crystal  space group  system  method  remark  result
(100) W$_{3}$Al$_{8}$ surface  #12  4.5 Å thick film  EV93  -  density of states within about 0.2 eV of the Fermi energy 0.576 states/eV per atom
Rb$_{4}$TlF$_{5}$  #79  -  DSH  -  computed maximum gap around the Fermi energy 8.171 eV; computed E$_{LUMO}$ − E$_{HOMO}$ 8.171 eV
LuPd$_{2}$Si$_{2}$  #139  v$_\text{Pd}^{0}$ defect, supercell of 25 atoms  r²SCAN+SOC  -  density of states within about 0.4 eV of the Fermi energy 0.435 states/eV per atom
BaSrPt$_{2}$In$_{4}$  #2  -  LDA  doubtful: it includes the strain energy of another functional's geometry  formation energy referenced to the Cmcm phases of BaPtIn$_{2}$ and SrPtIn$_{2}$ 5.276 meV/atom
Ga6Al9As2P10Sb3  C2  close pair  LDA  -  computed maximum gap around the Fermi energy 0.840 eV; computed E$_{LUMO}$ − E$_{HOMO}$ 0.840 eV
HgZn$_{5}$Se$_{3}$Te$_{3}$  #8  v$_\text{Se}^{0}$ defect (next to 2 Hg and 2 Zn), supercell of 36 atoms  HSE06  -  computed maximum gap around the Fermi energy 1.651 eV; computed E$_{LUMO}$ − E$_{HOMO}$ 1.651 eV
ScHf2Zr3N6  C2/m  (010) surface, 4.8 Å film  HSE06  -  electron work function 3.2 eV
AlIn$_{14}$Ga$_{9}$Se$_{24}$  #157  -  HSE06+D3(BJ)  -  computed maximum gap around the Fermi energy 1.273 eV; computed E$_{LUMO}$ − E$_{HOMO}$ 1.273 eV